Computed values

α-quartz silicon(IV) oxide, Tc substitutional on Si (Tc_Si), charge +2, spin 1/2, about C2 symmetry, nucleus: Tc with 4 O at 1.74 to 1.75 Å, part of the defect and with the most spin by r²SCAN on HSE06 geometries (remark: not checked against measurements; the sign means little, as η is near 1) -> quadrupole coupling eQVzz/h of ⁹⁹Tc 13.5 MHz